DFT results

optB86b-vdW predicts that tetragonal Lu3O4Br in P4/mmm has a mean electron mass of 0.34 electron masses.